Calculated properties

Formula & System & Theory & Remark & O 1s core ionization energy (relative to the vacuum level of the surface with no adsorbate, calibrated using one experimental peak) [eV] & ΔE$_B$(O 1s) relative to the substrate line [eV] \\
\hline
α-cristobalite SiO$_2$ (101) with silanol number α$_{OH}$ = 4.9 nm⁻² (single silanols) & surface O atom (bonded to Si, and to Hf of the adsorbate; level with the adsorbate-free surface's top heavy atom; one of 2 alike) beside the adsorbed product of the step O-H* + O-HfCl3* → (O)2HfCl2* + HCl (earlier: HfCl4 binds at O-H and loses Cl as HCl), adsorbate coverage of 0.61 per nm² & PBEsol ΔSCF on r2SCAN+rVV10 geometries & its lab check passed, but had no case like this; the product may have lower forms & 537.56 & -0.38 \\